Mg8InGa2 in P-1 by r²SCAN → PDOS(EF) of indium 5s orbitals per eV per atom of In 0.090, PDOS(EF) of indium 5p orbitals per eV per atom of In 0.41, PDOS(EF) of gallium 4s orbitals per eV per atom of Ga 0.075, PDOS(EF) of gallium 4p orbitals per eV per atom of Ga 0.45
MgPd6As4 in P-6m2 by r²SCAN → PDOS(EF) of palladium 4d orbitals per eV per atom of Pd 0.34, PDOS(EF) of arsenic 4s orbitals per eV per atom of As 0.078, PDOS(EF) of arsenic 4p orbitals per eV per atom of As 0.47
CdPt6Zr in P4/mmm by r²SCAN → ε1 at 633 nm 10, imaginary relative permittivity (2nk) at 633 nm 35
Ba2YO3F in P4/nmm by r²SCAN shifted to the HSE06 gap → refractive index at 589 nm (E ⊥ c) 1.85, refractive index along the c axis at 589 nm 1.87
PbXe3F18As2 in C2/m by r²SCAN+rVV10 shifted to the HSE06 gap → principal refractive index at 589 nm (axis inclined 23° to c) 1.62, real part of the refractive index for E ∥ b at 589 nm 1.63, 589 nm refractive index along an indicatrix axis inclined at 13° to a 1.75
La2Si2O7 in P1 by r²SCAN → non-SOC r2SCAN band gap 4.99 eV
Co3CaGe2 in P6/mmm by r²SCAN → density of electronic states at εF 0.42 per eV per atom
Cd3La4Li in I4/mmm by r²SCAN → reflectance dip wavelength 550 nm, reflectance at the dip 52 %
C12H14CdCl2N2 in P21/c by r²SCAN+rVV10 → volume per atom 10.2 Å³/atom
RbKLi2S2 in P4mm by r²SCAN → 4p-projected electron count per Rb site in the occupied bands 6.0, occupied Rb 4p band centre relative to the VBM -10.51 eV, 3p-projected electron count per K site in the occupied bands 6.0, occupied K 3p band centre relative to the VBM -13.54 eV, 3p-projected electron count per S site in the occupied bands 5.4, occupied S 3p band centre relative to the VBM -0.94 eV
PtRbO2 in Cmcm by HSE → largest unsigned sphere-projected magnetic moment among platinum sites 0.33 μ_B, largest unsigned sphere-projected magnetic moment among oxygen sites 0.24 μ_B
Al2InRbBr8 in R-3 by r²SCAN+rVV10 → electron band mass 0.52 m₀